formula; case; method; remark; result
the aqueous conversion of [NbO(H2PO4)(OH)2(H2O)2] (distorted octahedral, singlet, ligand bound by 1 phosphoryl O, protonated at phosphoryl O ×2) to [NbO(H2PO4)(OH)2(H2O)] (octahedral, singlet, ligand bound by 2 phosphoryl O, protonated at phosphoryl O ×2); "balanced by liquid water; ligand, in any protonation state: phosphate"; ωB97M-V/SMD//B3LYP-D4 with no outer waters; not checked against measurements; ΔG⦵ at 25 °C 13.1 kJ mol⁻¹
underdense amorphous InGaZnO4 of density 5.53 g/cm³; "In atom (bonded to 5 O; 3.26 Å from the defect) at an O vacancy holding one H (charge +1; as H on metal; the missing O was bonded to 2 In and 1 Ga; nearest metals In at 2.0 Å, In at 2.2 Å, Ga at 2.9 Å, Ga at 3.1 Å and Zn at 3.2 Å)"; r²SCAN; "not checked against measurements; a learned potential made the glass; without the cell's charged background, about 0.2 eV higher per unit of positive charge; with the core hole its sign may differ"; "initial-state In 1s core-level binding energy shift relative to the In average in the defect-free film 0.02 eV; ΔEB(In 1s, initial state) with respect to the same site in the defect-free cell -0.02 eV"
reaction Hhfac* → hfac* + H* on Rh(111); Hhfac: hexafluoroacetylacetone (enol), hfac: hexafluoroacetylacetonate; harmonic transition-state theory on RPBE//rev-vdW-DF2; the reactant is unbound in this method, so this means little; "log10 of the forward rate constant in s⁻¹ at 200 °C 5.3; log10 of the forward rate constant in s⁻¹ at 300 °C 6.7; log10 of the forward rate constant in s⁻¹ at 400 °C 7.8"
RhF6* -> RhF5* + F* on RhSi(011) with the MnP structure, Si-terminated, in the b < a < c setting; -; harmonic transition-state theory on optB88-vdW//rev-vdW-DF2; "the same calculation in rev-vdW-DF2 missed its lab check on barriers; it probably has a faster way to split"; "log10 of the forward rate constant in s⁻¹ at 200 °C 10.9; log10 of the forward rate constant in s⁻¹ at 300 °C 11.3; log10 of the forward rate constant in s⁻¹ at 400 °C 11.5; log10 kb (s⁻¹ per site, unit coverages) at 300 °C -12.6; log10 of the probability of reaction per surface impingement from the gas at 300 °C 0.0"
surface reaction CHCC_ads → CH_ads + C2_ads on Al3Ti(110), Al termination; -; harmonic transition-state theory on optB88-vdW//rev-vdW-DF2; the same calculation in rev-vdW-DF2 missed its lab check on barriers; "log10 of the forward rate constant in s⁻¹ at 200 °C -3.9; log10 of the forward rate constant in s⁻¹ at 300 °C -0.9; log10 of the forward rate constant in s⁻¹ at 400 °C 1.2; log10 kb (s⁻¹ per site, unit coverages) at 300 °C 4.2"
gaseous InMe3(SMe2); name: (dimethyl sulfide)trimethylindium; B2GP-PLYP-D3(BJ)//ωB97X-D3(BJ); "not checked against measurements; the ion is at best metastable"; VDE of the anionic complex of weakly interacting fragments 1.10 eV
(2×2)-O_fcc/Ir(111) at θ_O = 0.25; C atom (bonded to O and 2 C) of intact adsorbed hexafluoroacetylacetone (enol), θ = 0.98 nm⁻²; r2SCAN ΔSCF on r2SCAN+rVV10 geometries; "its lab check passed, but had no case like this; a bond of the surface opens"; C 1s XPS peak position on a Fermi-referenced binding-energy scale calibrated with one measured line 285.43 eV
clean copper (111) surface; "reaction HfCp(NMe2)3 → Hf(C5H5)(NMe2)2* + NMe2* (HfCp(NMe2)3 = (cyclopentadienyl)tris(dimethylamido)hafnium) at a full inhibitor layer of 1,3-dimethylimidazol-2-ylidene (bound by IMe → C5H7N2* + ½ H2; 3.4 per nm²), less one molecule per cell,, 1.48 nm² supercell, gas pressure 10 Pa"; transition-state theory on rev-vdW-DF2//r2SCAN+rVV10; "not checked against measurements; the inhibitors move aside, over an unknown barrier; the product can fall back, so it assumes a further step that takes 1 s; with estimated vibrations"; "log10 of net reaction events per site per second at 150 °C, disregarding competing reactions -37.1; log10 of net reaction events per site per second at 250 °C, disregarding competing reactions -33.3; log10 of net reaction events per site per second at 350 °C, disregarding competing reactions -30.7"
gas-phase electron–YOCl collision process yielding the YO⁺ fragment ion, a neutral Cl atom and 2 free electrons; -; PBE0-D3(BJ)//ωB97X-D3(BJ); not checked against measurements; reaction threshold energy from thermochemistry at 0 K 10.77 eV
gas-phase dissociative electron attachment e⁻ + GeH2(NMe2) → GeH2 + NMe2⁻; -; PBE0-D3(BJ)//ωB97X-D3(BJ); not checked against measurements; reaction threshold energy from thermochemistry at 0 K 1.73 eV
the transition state of the gas-phase protolysis IrF6 + (CH3)3CNH2 → Ir((CH3)3CNH)F5 + HF; doublet path; ωB97X-D3(BJ); -; "magnitude of the imaginary vibrational frequency 667 cm^-1; Hirshfeld fragment charge (first reactant) -0.35 e; net spin population on the first reactant fragment 1.11"
layered h-GaN (constrained flat) with 33.3% Sc on the cation sublattice and the dopants successively filling adjacent c-planes; σ = 0, Ga32Sc16N48 supercell; r²SCAN; not checked against measurements; E − Ewz 238.9 meV per formula unit
SiH3(NMe2) adsorbed on bare NiSi(010), in the setting Pnma, whose b is the shortest axis; adsorbed without dissociation, 0.89/nm²; rev-vdW-DF2; "not checked against measurements; may include a relaxation of the slab itself; the thin slab distorts; the surface is metastable, as it has a lower form"; E_ads (negative for stable adsorption) -1.91 eV
CsCl-type NiAl(110) / 6.9 Cl atoms nm⁻² / CsCl-type NiAl(110); stack given from the bottom upwards, close-packed rows aligned; r²SCAN; "this method missed its lab check; an idealized interface; a small or negative work is unsure"; smallest work of separation among the possible fracture planes 0.07 J/m^2
gaseous GeCl3(OSiMe3); name: trichloro(trimethylsiloxy)germane; binary-encounter-Bethe (BEB) theory on Hartree-Fock orbitals with an ωB97M-V threshold; not checked against measurements; "total electron-impact ionization cross section at the peak 24.0 Å²; E(σ_max) for electron-impact ionization 74 eV"
amorphous Al2O3 with 7.2 OH/nm²; "reaction Mo(CO)6 → Mo(CO)5* + CO at a full inhibitor layer of 1,2,4-triazole (bound by triazole + OH* → C2H2N3* + H2O; 2.7 per nm²), less one molecule per cell,, slab cell with a surface area of 1.11 nm²"; rev-vdW-DF2//r2SCAN+rVV10; "not checked against measurements; one patch of a glass that a learned potential made; the slab has a lower form"; "ETS − E(separated reactants) 0.77 eV; Ea from the adsorbed state 1.24 eV; reaction energy to the adsorbed products, relative to the separated reactants 0.27 eV; reaction energy from the separated reactants to the separated products 0.52 eV"
slab model of the tetragonal HfO2 (101) surface (P42/nmc, free-standing, 6 cation layers); indexing cell: 3.6 × 3.6 × 5.2 Å, surfaces: bare, defects per 45 Å² cell: 2 Sm_Hf and 1 V_O, dopant position: outermost cation layer; LDA on r2SCAN+rVV10 geometries; "the same calculation in r2SCAN+rVV10 missed its lab check; the doped film is only metastable; the doped film is only metastable with the dopants in the middle"; segregation energy from the film's middle (negative if favorable) -0.824 eV per Sm
the gas-phase dissociation NH⁺ → N⁺ + H; -; ωB97M-V//ωB97X-D3(BJ); "not checked against measurements; a ground state's spin is unsure"; ΔE of dissociation at 0 K 4.54 eV
F on O's site in amorphous In-Ga-Zn oxide (In:Ga:Zn = 1:3:2); at an O site originally bonded to Ga at 1.84 Å, Zn at 1.89 Å, In at 2.16 Å, Fermi level at the conduction band minimum, against ½F2 and ½O2; HSE06 (relaxed in HSE06); "a learned potential made the glass; not checked against measurements; one site in one model; may include the glass's own relaxation; the ion has left its site, so it's more like an interstitial near a neutral vacancy"; E_f (q = -1) 0.04 eV
Si–Si bond rupture by NH3 in an aqueous medium for silicon modeled as SiH3-SiH3; 3 additional explicit water molecules, 1 M etchant, direct pathway without adduct formation; PBE0-D3(BJ)/SMD//B3LYP-D4; "this method missed its lab check; no saddle was found, so a constrained structure stands in for it"; G_rel of the first TS (Si-N forming, Si-Si breaking) at 25 °C, referenced to the free reactants 144.9 kJ mol⁻¹
amorphous In-Ga-Zn oxide (In:Ga:Zn = 2:2:1); "O atom (bonded to 1 In and 2 Ga; 2.86 Å from the defect) at interstitial H (charge -1; as H on metal; nearest metals Zn at 1.6 Å, In at 2.3 Å, In at 2.6 Å, Ga at 3.4 Å and In at 3.6 Å)"; LAK on r2SCAN geometries; "such values missed their lab check; a learned potential made the glass; usually not the lowest form at this charge"; ¹⁷O C_Q 5.23 MHz
vacancy-compensated Si-doped Al0.75Sc0.25N in the layered hexagonal phase, kept flat, with 6.25% Si and 2.08% vacancies per cation site; zero pressure, one Al32Sc12Si3N48 SQS; r²SCAN; not checked against measurements; E − Ewz 147.0 meV per formula unit
amorphous In-Ga-Zn oxide (In:Ga:Zn = 1:1:4); "O atom (bonded to 1 In and 3 Zn; 3.79 Å from the defect) at interstitial H (charge -1; as H on metal; nearest metals Ga at 1.5 Å, Ga at 2.3 Å, Zn at 2.5 Å, Zn at 3.0 Å and Ga at 3.1 Å)"; r²SCAN; "not checked against measurements; a learned potential made the glass; usually not the lowest form at this charge; without the cell's charged background, about 0.2 eV higher per unit of positive charge; with the core hole its sign may differ"; "initial-state O 1s core-level binding energy shift relative to the O average in the defect-free film -0.56 eV; ΔEB(O 1s, initial state) with respect to the same site in the defect-free cell -0.40 eV"
clean molybdenum (110) surface; "reaction AlMe2(OiPr) → C5H12AlO* + H* (by C-H scission; AlMe2(OiPr) = isopropoxodimethylaluminium), slab cell with a surface area of 1.12 nm²"; r2SCAN+rVV10; other bonds change too; "Bader charge of the reacting Mo atom at the transition state 0.01 e; Bader charge of the reacting C atom at the transition state -0.95 e; Bader charge of the reacting H atom at the transition state -0.18 e"